Relaxed structures from a DFT study of a Si dangling bond (backed by three O) near the interface of SiO2 on Si0.5Ge0.5(001) strained to Si

They can include metastable forms and reference structures, such as a clean host or a free molecule. Learned potentials proposed many of the starting structures, and made any amorphous part.

A reaction's end (Ge44H9NO69Si89), relaxed in r2SCAN:
212
Lattice="10.8886 0 0 0 10.8886 0 0.5626 0.159 30.5215" pbc="T T T"
O 2.892 8.21 0.121
O 8.389 2.718 0.256
Si 1.338 1.193 0.625
Si 4.417 4.223 0.614
Si 1.709 7.143 0.582
Si 3.979 9.342 0.66
Si 7.31 1.588 0.783
Si 9.465 3.825 0.843
Si 7.532 7.38 0.78
Si 9.149 9.156 0.783
Si 2.806 5.436 1.859
Ge 5.725 2.849 2.035
Si 8.332 5.523 2.017
Ge 5.648 8.237 1.966
Ge 0.16 8.273 1.974
Si 2.819 10.894 2.004
Ge 0.121 2.603 2.115
Si 8.282 10.862 2.154
Ge 4.229 1.421 3.347
Ge 4.212 6.783 3.318
Si 1.541 4.076 3.356
Ge 9.735 6.822 3.437
Si 1.508 9.579 3.447
Si 7.031 4.185 3.481
Si 6.887 9.576 3.506
Ge 9.644 1.296 3.57
Si 2.896 2.787 4.782
Ge 0.187 5.394 4.834
Ge 5.564 5.452 4.842
Si 2.888 8.194 4.755
Si 8.321 8.213 4.807
Ge 5.53 0.035 4.874
Si 8.334 2.788 4.861
Ge 0.159 10.832 4.942
Ge 1.566 1.403 6.231
Ge 6.976 1.409 6.249
Si 4.202 4.096 6.24
Ge 1.58 6.816 6.21
Ge 6.986 6.841 6.23
Si 4.164 9.529 6.229
Si 9.677 4.086 6.263
Si 9.626 9.502 6.284
Si 2.879 5.431 7.649
Si 8.311 5.421 7.627
Ge 0.161 8.171 7.643
Ge 5.587 8.228 7.64
Si 2.848 10.868 7.637
Ge 0.17 2.757 7.671
Ge 5.594 2.783 7.66
Si 8.298 10.878 7.651
Ge 4.193 1.367 9.024
Ge 9.66 6.775 9.041
Ge 9.646 1.358 9.072
Si 1.558 4.091 9.063
Si 6.994 4.104 9.065
Ge 4.215 6.818 9.065
Si 1.52 9.533 9.052
Si 6.96 9.558 9.062
Si 8.309 8.175 10.403
Si 2.897 2.751 10.454
Si 8.313 2.76 10.479
Ge 5.611 5.425 10.479
Ge 11.041 5.387 10.464
Si 2.863 8.213 10.46
Ge 11.032 10.845 10.483
Ge 5.56 10.896 10.457
Si 9.606 9.481 11.827
Ge 1.571 1.359 11.86
Ge 6.924 1.404 11.883
Si 4.23 4.076 11.876
Si 9.672 4.067 11.894
Ge 1.549 6.781 11.856
Ge 7.016 6.817 11.877
Si 4.179 9.573 11.866
Ge 10.964 8.111 13.222
Ge 5.593 8.243 13.211
Si 8.227 10.802 13.182
Ge 11.077 2.723 13.274
Si 2.915 5.41 13.268
Si 8.349 5.415 13.296
Si 2.871 10.887 13.331
Ge 5.569 2.795 13.38
Ge 9.613 1.239 14.512
Ge 4.275 6.847 14.635
Si 1.466 9.437 14.563
Si 1.598 4.068 14.668
Si 6.928 9.531 14.682
Ge 4.181 1.394 14.829
Si 7.031 4.14 14.751
Ge 9.65 6.769 14.777
Si 10.939 10.706 15.872
Si 8.389 2.651 15.976
Si 2.807 8.162 15.979
Ge 11.133 5.369 16.113
Ge 5.82 5.694 16.125
Si 8.273 8.223 16.1
Si 3.024 2.98 16.236
Ge 5.63 10.885 16.177
O 1.087 0.881 16.568
Si 10.091 3.585 17.275
Si 7.328 1.155 17.425
Si 4.235 4.59 17.366
Si 1.832 6.573 17.409
Si 3.99 9.605 17.355
Si 9.45 9.736 17.393
Si 0.815 1.966 17.743
O 2.306 2.629 17.728
Ge 6.95 7.152 17.785
O 3.072 5.625 17.915
O 8.422 10.918 17.923
H 3.079 10.555 18.053
O 5.023 3.967 18.647
H 9.645 3.982 18.622
O 6.817 1.998 18.726
O 1.115 7.195 18.731
O 10.003 8.947 18.725
Si 5.337 8.527 18.874
O 0.363 1.122 19.051
Si 6.324 3.384 19.401
O 7.546 4.458 19.461
O 9.6 6.396 19.484
Si 10.645 7.65 19.475
Si 8.02 6.011 19.682
O 5.983 9.78 19.739
O 4.684 7.51 19.991
Si 10.943 1.149 20.638
O 5.836 3.058 20.888
O 9.347 1.083 20.973
O 11.054 8.093 20.973
O 0.667 2.531 21.172
Si 5.671 10.329 21.237
O 4.677 0.71 21.271
O 7.758 6.323 21.271
O 0.73 10.712 21.297
O 3.255 2.863 21.537
Si 4.515 7.613 21.603
Si 4.725 2.259 21.739
O 1.609 4.903 21.803
O 7.062 10.811 21.879
Si 1.779 3.294 22.048
O 2.988 7.244 21.976
O 4.95 9.117 22.048
Si 10.967 9.377 21.961
Si 8.619 0.195 22.132
O 9.387 9.665 22.209
O 5.453 6.551 22.366
Si 6.955 6.058 22.664
Si 2.287 6.015 22.764
O 6.969 4.493 23.105
O 5.245 2.418 23.267
O 0.818 9.076 23.357
O 8.765 0.971 23.537
O 1.486 2.847 23.573
O 3.444 5.19 23.552
O 1.25 6.558 23.861
O 7.502 6.92 23.921
Si 6.208 3.438 24.082
H 1.917 3.305 24.301
O 9.883 7.65 24.527
Si 0.58 7.907 24.468
Si 8.152 1.225 25
O 7.237 2.557 24.959
O 5.299 4.273 25.127
Si 3.938 5.127 25.077
Si 8.504 7.185 25.165
O 7.262 10.818 25.449
O 4.212 6.603 25.649
H 2.28 10.223 25.577
O 2.73 4.33 25.823
O 1.12 8.238 25.922
O 9.394 1.496 26.001
O 8.71 5.806 26.007
O 7.946 8.348 26.168
O 5.429 8.929 26.233
Si 6.917 9.57 26.43
O 0.817 2.735 26.73
Si 4.535 7.679 26.816
Si 2.012 9.391 26.777
Si 2.082 3.658 27.132
H 4.053 10.746 27.149
Si 10.189 2.283 27.161
O 3.159 8.293 27.357
O 9.379 3.652 27.505
Si 9.003 5.236 27.491
H 2.831 0.804 27.634
N 3.177 10.738 27.662
O 3.229 2.714 27.794
O 0.808 9.875 27.828
O 5.409 4.21 27.9
O 6.956 10.2 27.938
O 5.407 6.883 27.953
O 10.242 6.076 28.147
O 1.702 4.824 28.163
O 5.468 1.513 28.287
O 10.34 1.237 28.395
O 7.661 5.465 28.363
Si 4.672 2.907 28.512
Si 6.068 5.543 28.577
H 3.403 10.509 28.625
Si 6.243 0.274 29.024
Si 10.996 10.745 28.978
Si 0.614 5.611 29.058
O 9.89 9.831 29.741
O 1.412 6.815 29.785
H 7.796 7.334 29.867
O 5.16 10.272 29.856
O 7.331 0.941 29.992
O 4.468 3.216 30.086
O 10.914 4.566 30.132
O 1.151 0.267 30.162
H 2.519 2.313 30.232
O 5.762 5.482 30.18

A reaction's end (Ge44H9NO69Si89), relaxed in r2SCAN:
212
Lattice="10.8886 0 0 0 10.8886 0 0.5626 0.159 30.5215" pbc="T T T"
O 2.86 8.161 0.141
O 8.38 2.668 0.261
Si 4.386 4.153 0.645
Si 1.683 7.094 0.598
Si 3.934 9.32 0.631
Si 1.306 1.234 0.715
Si 7.278 1.547 0.77
Si 9.448 3.785 0.844
Si 7.494 7.348 0.771
Si 9.124 9.105 0.759
Si 2.792 5.403 1.88
Si 8.312 5.496 2.002
Ge 0.132 8.239 1.973
Ge 5.616 8.231 1.952
Si 2.808 10.877 2.007
Ge 5.714 2.802 2.055
Si 8.271 10.825 2.127
Ge 0.111 2.642 2.182
Ge 4.202 6.768 3.316
Ge 4.215 1.389 3.365
Si 1.533 4.089 3.407
Ge 9.711 6.793 3.436
Si 1.488 9.556 3.438
Si 7.019 4.161 3.478
Si 6.875 9.556 3.494
Ge 9.622 1.269 3.561
Si 2.889 2.768 4.797
Ge 5.557 5.437 4.838
Si 2.875 8.179 4.751
Si 8.305 8.194 4.801
Si 8.322 2.767 4.86
Ge 0.17 5.401 4.862
Ge 0.145 10.814 4.936
Ge 5.529 10.901 4.879
Ge 1.55 1.385 6.232
Si 4.197 4.086 6.244
Ge 1.57 6.819 6.223
Ge 6.976 6.826 6.23
Si 4.154 9.513 6.227
Ge 6.965 1.396 6.253
Si 9.664 4.068 6.265
Si 9.613 9.487 6.279
Si 2.873 5.425 7.649
Si 8.303 5.411 7.627
Ge 0.152 8.173 7.649
Ge 5.579 8.216 7.639
Si 2.841 10.856 7.635
Ge 0.163 2.746 7.673
Ge 5.589 2.776 7.664
Si 8.292 10.868 7.65
Ge 4.186 1.359 9.022
Ge 9.654 6.768 9.038
Ge 9.639 1.35 9.072
Si 1.552 4.084 9.061
Si 6.989 4.098 9.067
Ge 4.209 6.811 9.066
Si 1.514 9.531 9.055
Si 6.953 9.55 9.059
Si 8.305 8.172 10.4
Si 2.894 2.747 10.452
Si 8.312 2.757 10.478
Ge 5.609 5.422 10.479
Ge 11.039 5.385 10.461
Si 2.861 8.211 10.458
Ge 11.03 10.846 10.485
Ge 5.558 10.894 10.455
Si 9.602 9.482 11.823
Ge 1.569 1.361 11.861
Ge 6.922 1.405 11.881
Si 4.229 4.074 11.873
Si 9.671 4.067 11.891
Ge 1.548 6.782 11.851
Ge 7.015 6.817 11.875
Si 4.178 9.573 11.864
Ge 10.967 8.117 13.213
Ge 5.596 8.248 13.207
Si 8.228 10.807 13.179
Ge 11.079 2.73 13.273
Si 2.918 5.414 13.261
Si 8.351 5.418 13.293
Si 2.873 10.891 13.329
Ge 5.571 2.797 13.378
Ge 9.615 1.247 14.509
Ge 4.28 6.849 14.629
Si 1.466 9.443 14.558
Si 1.603 4.078 14.663
Si 7.032 4.147 14.749
Si 6.927 9.54 14.678
Ge 4.183 1.398 14.828
Ge 9.656 6.777 14.767
Si 10.947 10.72 15.868
Si 8.388 2.658 15.973
Si 2.81 8.165 15.967
Ge 11.139 5.384 16.105
Ge 5.831 5.709 16.126
Si 8.286 8.238 16.084
Si 3.037 2.996 16.226
Ge 5.629 10.89 16.181
O 1.098 0.888 16.571
Si 10.094 3.601 17.258
Si 7.33 1.164 17.427
Si 4.249 4.601 17.366
Si 1.844 6.581 17.403
Si 3.988 9.599 17.352
Si 9.456 9.752 17.381
Si 0.823 1.994 17.725
O 2.316 2.65 17.717
Ge 6.972 7.175 17.774
O 3.083 5.634 17.916
O 8.427 10.928 17.922
H 3.078 10.545 18.058
O 5.034 3.973 18.648
H 9.666 3.991 18.613
O 6.828 2.007 18.733
O 1.135 7.213 18.726
O 10.016 8.962 18.709
Si 5.363 8.549 18.865
O 0.364 1.181 19.049
Si 6.346 3.405 19.394
O 7.57 4.478 19.429
O 9.624 6.413 19.479
Si 10.663 7.671 19.46
Si 8.041 6.028 19.666
O 5.967 9.852 19.693
O 4.782 7.516 20.012
Si 10.965 1.228 20.636
O 5.884 3.105 20.898
O 9.374 1.18 20.995
O 11.074 8.136 20.955
O 0.712 2.605 21.16
Si 5.679 10.408 21.192
O 4.675 0.783 21.275
O 7.782 6.322 21.258
O 0.737 10.773 21.276
O 3.294 2.974 21.517
Si 4.593 7.658 21.618
Si 4.747 2.335 21.74
O 7.073 10.905 21.813
O 1.619 4.972 21.902
Si 10.959 9.436 21.913
O 3.065 7.271 21.979
O 4.995 9.184 22.01
Si 8.624 0.259 22.11
Si 1.815 3.353 22.064
O 9.376 9.715 22.145
O 5.537 6.653 22.449
Si 7.033 6.1 22.686
Si 2.359 6.081 22.821
O 7.007 4.54 23.145
O 5.239 2.502 23.279
O 0.792 9.159 23.323
O 8.751 0.971 23.547
O 1.55 2.825 23.564
O 3.505 5.252 23.612
O 1.377 6.695 23.938
O 7.689 6.958 23.894
H 3.239 9.293 23.966
Si 6.226 3.487 24.111
H 1.984 3.241 24.316
H 3.848 9.086 24.333
Si 0.67 8.041 24.487
O 10.022 7.692 24.743
Si 8.118 1.205 25.007
O 7.229 2.557 24.968
O 5.352 4.343 25.172
Si 3.945 5.125 25.151
Si 8.584 7.2 25.222
O 7.216 10.796 25.426
H 3.324 10.846 25.473
O 2.759 4.228 25.815
O 4.087 6.575 25.827
O 1.323 8.566 25.847
O 9.351 1.436 26.026
O 8.713 5.796 26.037
O 7.983 8.363 26.191
O 5.463 8.831 26.223
N 2.742 10.851 26.292
Si 6.908 9.554 26.433
O 0.77 2.729 26.68
H 2.935 0.755 26.883
Si 4.554 7.671 26.928
Si 2.119 9.437 26.958
Si 2.052 3.599 27.122
Si 10.179 2.232 27.155
O 9.358 3.595 27.513
Si 8.98 5.178 27.511
O 3.249 8.392 27.546
O 3.147 2.638 27.835
O 5.31 4.178 27.935
O 6.935 10.19 27.93
O 5.427 6.857 28.038
O 1.672 4.805 28.113
O 10.207 6.025 28.185
O 1.119 9.897 28.151
O 5.393 1.47 28.264
O 10.392 1.173 28.37
O 7.624 5.364 28.367
Si 4.594 2.848 28.536
Si 6.038 5.472 28.618
Si 6.172 0.244 29.003
Si 0.599 5.547 29.065
Si 11.022 10.748 29.103
O 9.883 9.754 29.702
O 1.397 6.746 29.798
O 5.109 10.222 29.823
H 7.757 7.283 29.861
O 7.255 0.931 29.979
O 4.424 3.149 30.119
O 10.923 4.473 30.123
H 2.435 2.259 30.204
O 5.756 5.4 30.22
O 0.914 0.328 30.438

A reaction's end (Ge44H9NO69Si89), relaxed in HSE06:
212
Lattice="10.8886 0 0 0 10.8886 0 0.5626 0.159 30.5215" pbc="T T T"
O 2.874 8.157 0.168
O 8.37 2.681 0.27
Si 4.395 4.159 0.637
Si 1.696 7.095 0.616
Si 3.942 9.319 0.648
Si 1.334 1.213 0.694
Si 9.16 9.118 0.743
Si 7.278 1.553 0.769
Si 7.522 7.358 0.776
Si 9.447 3.786 0.851
Si 2.803 5.4 1.882
Si 8.319 5.5 2.011
Ge 0.143 8.243 1.985
Ge 5.633 8.226 1.952
Si 2.809 10.867 2.021
Ge 5.714 2.804 2.056
Si 8.278 10.824 2.112
Ge 0.112 2.613 2.161
Ge 4.21 6.766 3.315
Ge 4.216 1.388 3.366
Si 1.536 4.072 3.39
Ge 9.717 6.795 3.44
Si 7.021 4.164 3.478
Si 1.494 9.554 3.452
Si 6.887 9.554 3.486
Ge 9.62 1.265 3.558
Si 2.888 2.765 4.792
Ge 0.176 5.387 4.848
Ge 5.557 5.435 4.838
Si 2.881 8.174 4.751
Si 8.308 8.195 4.799
Si 8.322 2.767 4.853
Ge 0.142 10.812 4.937
Ge 5.535 10.897 4.87
Ge 1.55 1.384 6.229
Ge 6.967 1.393 6.246
Si 4.193 4.083 6.239
Ge 1.574 6.808 6.214
Ge 6.976 6.825 6.226
Si 4.158 9.51 6.221
Si 9.664 4.066 6.257
Si 9.61 9.484 6.277
Si 2.872 5.418 7.644
Si 8.303 5.405 7.617
Ge 0.151 8.164 7.636
Ge 5.578 8.213 7.635
Si 2.841 10.85 7.627
Si 8.29 10.864 7.645
Ge 0.159 2.743 7.667
Ge 5.586 2.771 7.653
Ge 4.183 1.356 9.012
Ge 9.651 6.764 9.028
Si 1.511 9.523 9.041
Ge 9.634 1.347 9.065
Si 1.549 4.08 9.054
Si 6.987 4.093 9.055
Ge 4.205 6.807 9.06
Si 6.951 9.548 9.053
Si 2.889 2.743 10.441
Si 2.851 8.207 10.447
Si 8.302 8.168 10.389
Ge 5.554 10.891 10.446
Si 8.303 2.753 10.468
Ge 5.605 5.415 10.466
Ge 11.035 5.382 10.45
Ge 11.025 10.837 10.47
Ge 1.564 1.351 11.844
Ge 1.54 6.778 11.845
Si 9.597 9.476 11.812
Si 4.165 9.571 11.847
Ge 6.915 1.401 11.875
Si 4.222 4.068 11.86
Si 9.661 4.064 11.873
Ge 7.008 6.813 11.86
Ge 11.068 2.723 13.246
Si 2.912 5.408 13.246
Ge 10.957 8.116 13.21
Ge 5.58 8.242 13.184
Si 8.222 10.797 13.167
Si 8.341 5.411 13.274
Si 2.865 10.883 13.314
Ge 5.556 2.791 13.37
Ge 9.612 1.243 14.49
Si 1.591 4.066 14.634
Ge 4.268 6.848 14.615
Si 1.464 9.442 14.553
Si 7.02 4.146 14.73
Si 6.907 9.533 14.657
Ge 4.167 1.386 14.819
Ge 9.635 6.771 14.752
Si 8.374 2.652 15.943
Si 10.932 10.711 15.852
Si 2.809 8.164 15.963
Ge 11.129 5.371 16.068
Ge 5.815 5.705 16.108
Si 8.242 8.22 16.065
Si 3.008 2.984 16.207
Ge 5.615 10.875 16.168
O 1.066 0.85 16.61
Si 10.077 3.595 17.224
Si 4.228 4.587 17.336
Si 9.421 9.736 17.334
Si 7.319 1.16 17.397
Si 1.832 6.564 17.368
Si 3.984 9.593 17.366
Si 0.796 1.991 17.724
O 2.285 2.646 17.694
Ge 6.932 7.172 17.773
O 3.069 5.623 17.887
O 8.416 10.924 17.884
H 3.067 10.55 18.043
O 5.02 3.956 18.61
H 9.639 4.003 18.569
O 9.988 8.934 18.648
O 6.819 2.006 18.699
O 1.103 7.188 18.68
Si 5.343 8.551 18.905
O 11.225 1.232 19.076
Si 6.328 3.395 19.362
O 7.548 4.469 19.406
O 9.594 6.396 19.445
Si 10.631 7.65 19.403
Si 8.014 6.016 19.645
O 5.965 9.834 19.744
O 4.765 7.536 20.064
Si 10.941 1.23 20.659
O 5.858 3.101 20.863
O 11.04 8.128 20.887
O 9.356 1.174 21.037
O 0.682 2.589 21.228
O 7.759 6.314 21.234
Si 5.67 10.405 21.235
O 4.676 0.782 21.278
O 0.713 10.759 21.263
O 3.27 2.938 21.494
Si 4.734 2.336 21.721
Si 4.59 7.684 21.671
O 1.663 4.983 21.823
Si 10.94 9.403 21.865
O 7.063 10.894 21.864
O 3.066 7.296 22.035
Si 8.617 0.236 22.143
Si 1.817 3.373 22.05
O 4.958 9.212 22.073
O 9.368 9.693 22.14
O 5.561 6.701 22.494
Si 7.051 6.117 22.684
Si 2.344 6.074 22.804
O 6.991 4.561 23.141
O 0.798 9.075 23.245
O 5.218 2.53 23.251
O 8.774 0.912 23.597
O 1.574 2.956 23.589
O 3.479 5.26 23.62
O 1.281 6.617 23.879
O 7.78 6.953 23.863
Si 6.204 3.504 24.091
H 2 3.451 24.296
H 1.652 10.908 24.302
Si 0.694 8.007 24.454
H 11.004 0.319 24.671
O 10.053 7.771 24.838
O 7.212 2.562 24.92
Si 8.093 1.216 25.027
N 1.051 0.325 25.055
H 1.266 1.301 25.194
O 5.33 4.343 25.16
Si 3.935 5.141 25.156
Si 8.605 7.228 25.229
O 7.19 10.823 25.463
O 1.511 8.498 25.73
O 2.742 4.262 25.829
O 4.097 6.587 25.822
O 9.313 1.499 26.045
O 8.737 5.829 26.049
O 7.94 8.376 26.166
O 5.429 8.85 26.246
Si 6.874 9.564 26.446
H 3.034 10.528 26.434
O 0.751 2.777 26.707
Si 4.535 7.675 26.943
Si 2.169 9.44 26.878
Si 2.054 3.625 27.145
Si 10.159 2.268 27.182
O 9.35 3.631 27.541
Si 8.986 5.214 27.526
O 3.231 8.37 27.58
O 3.149 2.667 27.839
O 5.341 4.17 27.934
O 6.919 10.184 27.948
O 5.414 6.85 28.037
O 1.08 9.931 27.982
O 1.672 4.826 28.135
O 10.213 6.051 28.205
O 5.388 1.469 28.272
O 10.38 1.19 28.371
O 7.625 5.406 28.365
Si 4.597 2.852 28.529
Si 6.04 5.476 28.616
Si 6.165 0.249 29.015
Si 11.061 10.75 29.032
Si 0.599 5.564 29.085
O 9.952 9.755 29.69
O 1.398 6.751 29.828
H 7.782 7.278 29.871
O 5.111 10.236 29.851
O 7.252 0.939 29.982
O 4.436 3.164 30.11
O 10.915 4.491 30.135
O 5.765 5.405 30.217
O 1.034 0.311 30.32
H 2.505 2.292 30.26

A reaction's end (Ge44H9NO69Si89), relaxed in HSE06:
212
Lattice="10.8886 0 0 0 10.8886 0 0.5626 0.159 30.5215" pbc="T T T"
O 2.907 8.171 0.146
O 8.403 2.702 0.282
Si 4.41 4.184 0.627
Si 1.723 7.107 0.591
Si 1.316 1.215 0.677
Si 3.99 9.313 0.662
Si 7.313 1.568 0.769
Si 7.523 7.356 0.797
Si 9.151 9.12 0.758
Si 9.471 3.808 0.872
Si 2.818 5.415 1.88
Ge 5.73 2.816 2.04
Si 8.33 5.506 2.031
Ge 0.157 8.245 1.966
Ge 5.645 8.217 1.99
Si 2.817 10.874 1.993
Si 8.288 10.834 2.127
Ge 0.131 2.62 2.171
Ge 4.224 1.398 3.348
Ge 4.217 6.762 3.336
Si 1.554 4.083 3.391
Ge 9.736 6.808 3.443
Si 1.509 9.558 3.437
Si 7.029 4.163 3.484
Si 6.9 9.564 3.503
Ge 9.635 1.272 3.567
Si 2.905 2.772 4.79
Si 2.888 8.182 4.755
Si 8.327 8.204 4.807
Si 8.333 2.769 4.861
Ge 0.19 5.395 4.852
Ge 5.568 5.431 4.851
Ge 0.16 10.812 4.935
Ge 5.536 10.91 4.87
Ge 1.565 1.389 6.227
Si 4.204 4.083 6.25
Ge 1.583 6.816 6.221
Ge 6.99 6.83 6.229
Si 4.166 9.518 6.224
Ge 6.974 1.398 6.252
Si 9.676 4.072 6.26
Si 9.627 9.492 6.285
Si 8.314 5.41 7.623
Ge 0.162 8.168 7.647
Ge 5.589 8.22 7.635
Si 2.851 10.856 7.632
Si 8.3 10.869 7.649
Ge 0.171 2.747 7.667
Ge 5.597 2.774 7.665
Si 2.882 5.423 7.65
Ge 4.192 1.359 9.021
Ge 9.66 6.767 9.037
Si 1.523 9.53 9.049
Ge 9.644 1.354 9.069
Si 1.558 4.084 9.059
Si 6.998 4.098 9.063
Ge 4.216 6.814 9.064
Si 6.961 9.552 9.057
Si 2.897 2.747 10.447
Si 8.308 8.171 10.396
Si 8.314 2.758 10.476
Ge 5.615 5.421 10.472
Ge 11.044 5.384 10.459
Si 2.863 8.212 10.455
Ge 11.034 10.843 10.476
Ge 5.563 10.892 10.453
Si 9.605 9.481 11.816
Ge 1.572 1.357 11.854
Ge 6.923 1.404 11.88
Si 4.23 4.075 11.865
Si 9.67 4.068 11.886
Ge 1.549 6.782 11.852
Ge 7.016 6.817 11.871
Si 4.176 9.574 11.859
Ge 10.963 8.118 13.214
Ge 5.59 8.244 13.2
Si 8.23 10.799 13.172
Ge 11.078 2.727 13.261
Si 2.92 5.411 13.255
Si 8.349 5.415 13.286
Si 2.872 10.887 13.324
Ge 5.565 2.797 13.372
Ge 9.617 1.242 14.498
Si 1.6 4.073 14.649
Ge 4.274 6.849 14.628
Si 1.467 9.445 14.559
Si 7.027 4.147 14.739
Si 6.923 9.535 14.668
Ge 4.176 1.397 14.822
Ge 9.644 6.777 14.764
Si 10.938 10.713 15.864
Si 8.384 2.655 15.951
Si 2.807 8.165 15.97
Ge 11.136 5.379 16.084
Ge 5.822 5.704 16.12
Si 8.258 8.225 16.085
Si 3.018 2.99 16.22
Ge 5.628 10.887 16.166
O 1.074 0.869 16.596
Si 10.083 3.601 17.236
Si 3.99 9.607 17.346
Si 7.328 1.165 17.406
Si 4.232 4.594 17.355
Si 1.832 6.574 17.395
Si 9.436 9.74 17.363
Si 0.804 1.994 17.728
O 2.294 2.648 17.705
Ge 6.944 7.166 17.785
O 3.071 5.63 17.901
O 8.421 10.927 17.898
H 3.079 10.559 18.038
O 5.025 3.971 18.633
H 9.633 4.01 18.578
O 6.822 2.015 18.702
O 1.105 7.194 18.711
O 9.998 8.944 18.685
Si 5.331 8.547 18.88
O 11.236 1.209 19.066
Si 6.326 3.393 19.384
O 7.545 4.469 19.45
Si 10.64 7.662 19.448
O 9.597 6.41 19.486
Si 8.019 6.018 19.676
O 5.948 9.816 19.74
O 4.702 7.532 20.01
Si 10.932 1.209 20.646
O 5.844 3.064 20.874
O 11.053 8.136 20.937
O 9.34 1.135 20.99
O 0.66 2.57 21.221
Si 5.655 10.364 21.239
O 4.666 0.744 21.304
O 7.76 6.321 21.265
O 0.72 10.758 21.271
O 3.257 2.911 21.505
Si 4.535 7.643 21.618
Si 4.72 2.302 21.735
O 1.608 4.923 21.885
Si 10.956 9.42 21.913
O 7.056 10.836 21.861
O 3.012 7.254 21.986
Si 8.607 0.227 22.126
Si 1.797 3.312 22.077
O 4.938 9.156 22.056
O 9.381 9.699 22.177
O 5.487 6.614 22.401
Si 6.981 6.082 22.671
Si 2.315 6.048 22.804
O 6.965 4.522 23.119
O 5.205 2.495 23.268
O 0.809 9.129 23.312
O 8.742 0.975 23.543
O 1.578 2.811 23.596
O 3.465 5.249 23.61
O 1.289 6.631 23.892
O 7.578 6.928 23.914
Si 6.189 3.482 24.096
H 1.972 3.301 24.324
Si 0.6 7.982 24.436
O 9.927 7.699 24.586
O 7.203 2.562 24.947
Si 8.113 1.228 24.998
Si 3.92 5.136 25.142
O 5.316 4.34 25.154
Si 8.538 7.205 25.184
O 7.225 10.818 25.431
H 2.167 0.44 25.499
H 3.634 10.558 25.585
O 2.728 4.264 25.819
O 4.086 6.599 25.789
O 1.183 8.405 25.859
O 9.351 1.494 26
O 8.75 5.831 26.026
N 2.736 10.683 26.023
O 7.97 8.374 26.162
O 5.457 8.868 26.216
Si 6.912 9.573 26.427
O 0.789 2.704 26.698
Si 2.033 9.383 26.841
Si 4.541 7.696 26.891
Si 2.064 3.598 27.133
Si 10.171 2.265 27.153
O 9.379 3.643 27.504
Si 9 5.226 27.506
O 3.226 8.445 27.462
O 3.195 2.685 27.822
O 5.371 4.18 27.928
O 6.955 10.201 27.922
O 5.389 6.868 28.009
O 0.983 9.926 27.958
O 1.651 4.789 28.124
O 10.223 6.056 28.199
O 5.441 1.485 28.305
O 7.633 5.438 28.337
O 10.335 1.193 28.361
H 3.113 0.417 28.454
Si 4.632 2.864 28.531
Si 6.046 5.503 28.596
Si 6.234 0.257 29.022
Si 11.003 10.756 29.037
Si 0.613 5.569 29.075
H 3.171 10.893 29.065
O 9.904 9.756 29.7
O 1.449 6.756 29.786
H 7.78 7.28 29.892
O 5.255 10.203 29.898
O 7.338 0.957 29.96
O 4.438 3.19 30.105
H 2.478 2.292 30.235
O 10.931 4.535 30.162
O 5.769 5.434 30.198
O 0.961 0.328 30.334
